DFT results

DFT-PBEsol run on Rb3KZnP2 in R3m (remark: doubtful) finished: εs = 9
hybrid DFT (HSE06) run on Mg2Sc3Ag in P4/mmm finished: V/N = 22 A^3/atom
hybrid DFT (HSE06) run on Ba5Hf4S13 in I4/mmm, substitutional Ca on the Ba site (site 2 of 3), 1 in 10 finished: ΔE_sub = 1.5 eV
DFT-PBEsol run on In4P3As(11-20) surface in P3m1, 6.3 Å film finished: VBM depth below vacuum = 5.4 eV